Computed values

formula; space group; theory; remark; electron effective mass [mₑ]
orthorhombic NaCN₄H₃O; No. 51; r²SCAN+D3(BJ); -; 2.20
monoclinic ZrHf₂SeS₅; No. 8; HSE06+D3(BJ); doubtful; 0.60